DFT results

| formula | space group | system | measured | functional | remark | result |
|---|---|---|---|---|---|---|
| Na3Hg | Fm-3m | - | Na3Hg (α, Na3As type, P63/mmc): density 3.56 g/cm³ (307 K, X-ray density from lattice parameters) | DFT (PBEsol) | - | lattice constant a 7.586 Å; density 4.101 g/cm³; mean distance to the nearest neighbour 3.285 Å |
| BaFe2LaO6 | R32 | - | - | DFT (PBEsol) | - | density 6.986 g/cm³; mean distance to the nearest neighbour 2.074 Å; lattice constant a 5.461 Å; lattice constant c 13.36 Å; mean distance from the Ba site to its 12 nearest neighbours 2.731 Å |
| BiS3Sb | - | 2D sheet, -0.8% in-plane biaxial strain | - | DFT (r2SCAN) | doubtful | ionization energy 6.36 eV |
| W2GeSi3 | I41md | +2% uniaxial strain along [001] | - | r²SCAN+rVV10 | - | theoretical band gap 0.00 eV |
| KS2Ti | R-3m | - | - | WC | - | density of states within about 0.2 eV of the Fermi level 0.499 states/eV per atom; mean Fermi velocity 2.051 10⁵ m/s; spin polarisation near the Fermi level 47.95 %; largest spin moment on one atom 0.616 μB |
| FeMnNiPt | Pmmm | - | - | DFT (PBEsol) | not the ground state | density of states within about 0.2 eV of the Fermi level 1.152 states/eV per atom; mean Fermi velocity 2.895 10⁵ m/s; spin polarisation near the Fermi level 27.17 %; largest spin moment on one atom 2.630 μB |
| AgPt6Zn | P4/mmm | - | - | DFT (PBEsol) | - | volume 14.9 Å³ per atom |
| Hf2O6Zr | I4/mmm | - | - | DFT (PBEsol) | - | volume 10.6 Å³ per atom |
| PbSrHf2O6 | Pmm2 | - | - | DFT (PBE) | - | volume 14.5 Å³ per atom |
| NiCo2S4 | Fd-3m | - | - | DFT (r2SCAN) | doubtful: it includes the strain energy of another functional's geometry | formation energy -0.56 eV per atom |
| AsBaFMg | P4/nmm | - | - | SevenNet-l3i5+D3(BJ) (machine-learned potential) | - | formation energy -2.10 eV per atom |
| Ge2MgO6Zn | R3 | uniaxial strain ∥ [11-20]: -1.6% | - | DFT (PBEsol) | - | energy relative to the unstrained cell 2.197 meV/atom; uniaxial stress, positive in tension -4.370 GPa |
| B3CaNiO7 | Cmme | - | - | PBE+U | - | magnetic moment 0.08 μB per atom |
| BaCo3Ir4O12 | Im-3 | - | - | PBE+U | - | lattice constant a 7.644 Å |
| Al3AsGaSb3 | Cm | +2% equibiaxial strain in (100) | - | PET-OMAD-S (machine-learned potential) | - | energy relative to the unstrained cell 7.631 meV/atom; mean in-plane stress, positive in tension 2.176 GPa |
| ordered AlP0.2As0.8 | R3m | - | - | PET-MAD-S 1.6 (machine-learned potential) | without LO-TO splitting | highest zone-center phonon 441 cm⁻¹ |